First-principles data

We ran r²SCAN on Re incorporated on the Ga sublattice (Re_Ga) in cubic GaP (total spin moment of 0 μB in the 0 charge state and 1 μB in the -1 charge state) (remark: such energies were too low in their lab check) and found that its vertical PL energy, conduction band electron captured by the defect at q = 0 is 0.18 eV, its vertical photoionisation energy for electron release from charge state -1 is 0.48 eV, its vertical emission energy for radiative hole capture at charge state -1 is 1.37 eV and its vertical photoionisation energy for hole release from charge state 0 is 1.67 eV.
We ran HISS on a Sn–vacancy defect pair (Sn_Si–V_Si) in low quartz (SiO2) (total spin moment of 0 μB in the 0 charge state and 1 μB in the -1 charge state) (remark: a lower electronic state was found; the same atoms are lower as another defect; such values missed their lab check) and found that its vertical PL energy, conduction band electron captured by the defect at q = 0 is 1.85 eV and its vertical photoionisation energy for hole release from charge state 0 is 7.13 eV.